DFT results

Compound & Symmetry & Method & Formation enthalpy [eV/atom] \\
\hline
ScGe$_2$SbTe$_5$ & P3m1 & DFT-LDA & -0.42 \\